Computed values

formula  space group  system  functional  remark  result
clean amorphous Al₂O₃ surface  -  reaction Al* + 3 HCl(g) + pyridine(g) → Al vacancy holding 3 H + AlCl3(py)(g) (py = pyridine) at a top Al atom (originally bonded to 3 O), 1.11 nm² cell  RPBE//r²SCAN+rVV10  not checked against measurements; one patch of a glass that a learned potential made  energy of the overall reaction per atom removed -3.15 eV
β-Si₃N₄(0001) surface with OH and NH densities of 6.0 and 6.0 nm⁻², respectively  -  reaction EtOH → OEt* + H* (by O-H scission, opening one of the surface's Si-N bonds; EtOH = ethanol), 1.50 nm² cell  optB88-vdW//r²SCAN+rVV10  not checked against measurements; the slab has a lower form  reaction energy to the adsorbed products, relative to the separated reactants 0.34 eV
the gas-phase dissociation MoCl(NMe2)⁻ → Mo(NMe2) + Cl⁻  -  -  ωB97M-V//ωB97X-D3(BJ)  not checked against measurements; a ground state's spin is unsure  energy of dissociation at 0 K 2.07 eV
polar orthorhombic (Pca21) HfO2 with Ce on 6.25% of the cation sites  -  (001) film at +2% biaxial strain, one quasi-random Hf30Ce2O64 cell, uniform polarization reversal with oxygen crossing the cation planes, through Pbcm  HSE06 on r²SCAN+rVV10 geometries  -  theoretical energy gap (at the transition state) 3.6 eV
c-boron phosphide  -  substitutional gallium impurity at the boron site (Ga_{B}), neutral, 1e20 defects/cm³  HSE06 (partly with r²SCAN force constants) + T-matrix and Boltzmann transport  the same calculation in r2SCAN missed its lab check  LTC at 300 K with a 20 nm boundary MFP 27.5 W m⁻¹ K⁻¹; LTC at 300 K with a 100 nm boundary MFP 60.8 W m⁻¹ K⁻¹; LTC at 300 K with a 1000 nm boundary MFP 102 W m⁻¹ K⁻¹
InGaZnO₄ (amorphous, quench rate = 3 K/ps)  -  In atom (bonded to 6 O at 2.06 to 2.23 Å), defect-free, quenched sample 2  r2SCAN  such values missed their lab check, which had only other elements; a learned potential made the glass; the sign means little, as η is near 1  C_Q(¹¹⁵In) -170 MHz; asymmetry ηQ of the quadrupole coupling tensor 0.92
B-tantala  -  substitutional silicon impurity at the oxygen site (Si_{O}), on the 4e site with 2 Ta neighbours at a mean 1.91 Å  r²SCAN with HSE06 band edges  a lower state may be missing; the host's gap is unsure  E(+4/+2) - E_VBM 3.77 eV; E_CBM - E(+4/+2) 0.97 eV
silicon-I  -  iron interstitial defect (Feᵢ), in the lowest form on its migration path  HSE06  the same calculation in r2SCAN missed its lab check  relaxation volume in charge state 0 1.2 Å^3
scandium trialuminide  Pm-3m, no. 221  unsupported 1.89-nm-thick nanosheet with (111) faces, made, 8 atomic layers, 300 K, current along [10-1]  r2SCAN  not checked against measurements  ballistic electrical conductance per unit width with a rigid -0.2 eV shift of the Fermi level 10.9 G₀/nm; ballistic electrical conductance per unit width with a rigid -0.1 eV shift of the Fermi level 11.0 G₀/nm; ballistic electrical conductance per unit width with a rigid +0.1 eV shift of the Fermi level 8.59 G₀/nm; ballistic electrical conductance per unit width with a rigid +0.2 eV shift of the Fermi level 9.12 G₀/nm
ditantalum nitride  P-31m, no. 162  Clᵢ migration, at rest Cl takes a site of N and pushes that atom out, in the fastest direction, within the (001) plane, under 1 bar each of HCl and H2, as if the solution stayed dilute and no compound formed  r²SCAN + harmonic transition-state theory  not checked against measurements; the lowest interstitial has a host atom off its site, which may take a high barrier to reach; the small cell strains the saddle, raising its energy; reaching this path from the most stable site may cost more  log10 P (permeability in atoms/m/s, T = 100 °C) -76.6; log10 P (permeability in atoms/m/s, T = 400 °C) -35.2; log10 P (permeability in atoms/m/s, T = 800 °C) -15.9
dissociation of adsorbed SiI₃CH₃ into SiI₂CH₃* and I* on Si-terminated Mo₃Si(110)  -  -  rev-vdW-DF2  this method missed its lab check  forward barrier Ea,fwd, referenced to the adsorbed reactant 0.21 eV; transition-state energy relative to the gas-phase reactant -1.96 eV
gas-phase reaction MoHCl3(thf)2 → MoCl2(thf)2 + HCl  -  thf: tetrahydrofuran  ωB97M-V//PBE0-D3(BJ)  not checked against measurements; the products need a change of spin  HTS − H_reactants at 298 K, single step 175.6 kJ mol⁻¹; single-step barrier height in Gibbs free energy at 298 K and 1 bar 168 kJ mol⁻¹; single-step barrier height in Gibbs free energy at 500 K and 1 bar 165 kJ mol⁻¹; single-step barrier height in Gibbs free energy at 700 K and 1 bar 163 kJ mol⁻¹
nickel disilicide  Fm-3m, no. 225  (210)-oriented surface, outer planes as cut: Ni/Si2/Ni/Si2 at depths of 0.0/0.6/1.2/1.8 Å  r²SCAN+rVV10//rev-vdW-DF2  not checked against measurements  E_surf (at mid-range chemical potentials) 1.8 J m-2
P2(ads) on NbSi₂(10-12) with Si termination  -  -  rev-vdW-DF2  the surface itself rearranges  closest P(ads)–Si(surf) contact 2.29 Å; closest P(ads)–Nb(surf) contact 2.53 Å; P-P bond length of the adsorbed species 2.28 Å
Σ83 (119)[1-10] symmetric tilt grain boundary in fcc Ir  -  -  r2SCAN  this method missed its lab check  excess energy of the grain boundary per unit area 1.748 J m-2; interfacial excess volume per unit area 0.29 Å
gaseous CrOBr3  -  name: tribromooxochromium  ωB97M-V//ωB97X-D3(BJ)  not checked against measurements; unsure, as CCSD(T) disagrees; the double hybrid and the other functionals disagree; a ground state's spin is unsure  adiabatic IE 9.88 eV